{"formula": "scheelite-type PbWO4", "sg": "I41/a", "case": "(001) surface, 12.3 Å film", "xc": "HSE06@PBE", "electron affinity χ [eV]": 3.53}
{"formula": "(100)-oriented zirconium germanate surface", "sg": "C2/m, no. 12", "case": "11.2-Å-thick slab", "xc": "r2SCAN", "calculated band gap [eV]": 4.15}
{"formula": "TaWTe4", "sg": "Cm, no. 8", "case": "2D form, 2 layers thick", "xc": "PBEsol", "DOS within ~0.2 eV of EF [states/eV per atom]": 0.536}
{"formula": "Pb4HfZrSn2O12", "sg": "Amm2, no. 38", "xc": "PBE", "hole eff. mass (directional harmonic avg.) [m_0]": 0.701}
{"formula": "(11-20)-oriented CoAg2Sn2 surface", "sg": "P-6m2, no. 187", "case": "6.6-Å-thick slab", "xc": "PBEsol", "DOS within ~0.2 eV of EF [states/eV per atom]": 0.683}
{"formula": "InAl5As6", "sg": "P1, no. 1", "case": "neutral vacant As site (VAs) (site 2 of 6), simulation box of 24 atoms", "xc": "r2SCAN", "calculated largest eigenvalue gap in the neighborhood of the Fermi level [eV]": 0.536, "calculated occupied-unoccupied gap [eV]": 0.000}
{"formula": "Co3RuSi8", "sg": "Pm-3m, no. 221", "xc": "PBEsol", "cell volume per atom [A^3/atom]": 13.2}
{"formula": "ZrTiN2", "sg": "P2/m, no. 10", "case": "Hf incorporated on the Zr sublattice (HfZr) (site 3 of 3), 12.5% Hf doping", "xc": "r2SCAN+rVV10+SOC", "DOS within ~0.4 eV of EF [states/eV per atom]": 0.361}
{"formula": "PtSi4", "sg": "P4/nbm", "case": "(101) surface, 5.4 Å film", "xc": "PET-OMat-S (machine-learned potential)", "γ_surf [J/m2]": 0.86}
{"formula": "Ru3Ni", "sg": "Pmmm", "xc": "PET-OMat-S (machine-learned potential)", "bulk modulus B [GPa]": 271}
{"formula": "zinc-blende GaN", "sg": "F-43m", "case": "Se substituting for N, 1 in 16", "xc": "r2SCAN", "remark": "doubtful", "substitutional energy [eV]": 3.24}
{"formula": "(001)-oriented platinum surface", "case": "9.9-Å-thick slab", "xc": "PBE", "DOS within ~0.2 eV of EF [states/eV per atom]": 1.860}
{"formula": "GaAlO3", "sg": "R32, no. 155", "case": "N incorporated on the O sublattice (NO) (site 1 of 2), 1 of 24 replaced", "xc": "LAK", "total magnetic moment per cell [μB]": 1, "highest spin moment of any atom [μB]": 0.574}
{"formula": "Bi2Sb4Se2Te7", "sg": "Cm", "xc": "SevenNet-0+D3(BJ) (machine-learned potential)", "remark": "without LO-TO splitting", "maximum zone-center phonon frequency (no LO-TO splitting) [1/cm]": 167}
{"formula": "rutile TiO2", "sg": "P42/mnm", "case": "(100) surface, 6.9 Å film", "xc": "PW91", "calculated minimum vertical band gap [eV]": 2.134, "lab value": "bulk TiO2 (rutile, P42/mnm): smallest direct gap = 3.2 eV"}
{"formula": "alpha-thorium orthosilicate", "xc": "MACE-MPA-0 (machine-learned potential)", "G_Hill [GPa]": 61.00, "Young's modulus (Voigt–Reuss–Hill average) [GPa]": 162.0, "elastic stiffness c11 [GPa]": 272.3, "elastic stiffness c12 [GPa]": 41.38, "elastic stiffness c13 [GPa]": 113.1, "elastic stiffness c33 [GPa]": 386.1}
{"formula": "TiTaSi4", "sg": "Amm2, no. 38", "case": "neutral vacant Si site (VSi) (site 3 of 4), simulation box of 30 atoms", "xc": "LDA", "DOS within ~0.4 eV of EF [states/eV per atom]": 0.331}
{"formula": "BaSeS", "sg": "Cc", "case": "As substituting for S, 1 in 8", "xc": "PBE", "calculated largest eigenvalue gap in the neighborhood of the Fermi level [eV]": 0.289, "calculated occupied-unoccupied gap [eV]": 0.289}
{"formula": "Al7P2As5", "sg": "R3m, no. 160", "case": "Sn incorporated on the Al sublattice (SnAl) (site 1 of 7), 1 of 21 replaced", "xc": "SCAN", "remark": "doubtful: it includes the strain energy of another functional's geometry", "substitutional energy [eV]": 2.26}
{"formula": "TaW", "sg": "Cmmm", "case": "Fe substituting for W, 25% Fe", "xc": "PBEsol", "a [Å]": 3.175, "cell length b [Å]": 4.519, "c-axis lattice parameter [Å]": 4.446, "average distance from the impurity site to the 8 nearest atoms [Å]": 2.747, "relative variation of the volume per atom [%]": -3.494}
{"formula": "copper", "case": "neutral monovacancy (VCu), 27-atom cell, μi = μi(pure element)", "xc": "PBEsol", "defect formation enthalpy ΔHf [eV]": 1.14, "lab value": "Cu (Fm-3m): vacancy formation energy = 1.17 eV (formation entropy assumed 1.5k, dilatometry and X-ray diffraction)"}
{"formula": "Si2CGe", "sg": "Pmn21, no. 31", "case": "neutral vacant Si site (VSi) (4-fold site), 32-atom cell, μi = μi(pure element)", "xc": "PET-MAD-S 1.6 (machine-learned potential)", "defect formation enthalpy ΔHf [eV]": -0.20}
{"formula": "(001)-oriented W2Mo surface", "sg": "I4/mmm, no. 139", "case": "14.2-Å-thick slab", "xc": "WC", "remark": "doubtful: it includes the strain energy of another functional's geometry", "γ_surf [J/m2]": 4.42}
{"formula": "AlBN2", "sg": "Cm, no. 8", "case": "Cd incorporated on the Al sublattice (CdAl), 12.5% Cd doping", "xc": "PBE", "total magnetic moment per cell [μB]": 1, "highest spin moment of any atom [μB]": 0.274}
{"formula": "aluminium chloride", "sg": "C2/m, no. 12", "xc": "PBE+D3(BJ)", "static dielectric constant κ": 5.7}
{"formula": "TaNbN", "sg": "P3m1", "case": "neutral N vacancy, 27-atom cell, from the pure elements", "xc": "PET-OMat-S (machine-learned potential)", "defect formation enthalpy ΔHf [eV]": 2.50}
{"formula": "VW2Si6", "sg": "Immm, no. 71", "xc": "MACE-MPA-0 (machine-learned potential)", "formation energy [eV atom⁻¹]": -0.39}
{"formula": "(11-20)-oriented CdHgS2 surface", "sg": "P3m1, no. 156", "case": "8.4-Å-thick slab", "xc": "HSE06@PBE", "E_vac − E_VBM [eV]": 6.58}
{"formula": "Ge7Si5", "sg": "R3, no. 146", "xc": "r2SCAN", "calculated largest eigenvalue gap in the neighborhood of the Fermi level [eV]": 0.526, "calculated occupied-unoccupied gap [eV]": 0.526}
{"formula": "Ga2SeS", "case": "2D form", "xc": "PBEsol", "electron affinity χ [eV]": 3.84}
{"formula": "(100)-oriented TiNiSi2 surface", "sg": "Pmn21, no. 31", "case": "5.7-Å-thick slab", "xc": "PBEsol", "DOS within ~0.2 eV of EF [states/eV per atom]": 0.720}
{"formula": "Ba2MoWO8", "sg": "I-4, no. 82", "xc": "WC", "remark": "doubtful", "conduction-band effective mass [m_0]": 2.19}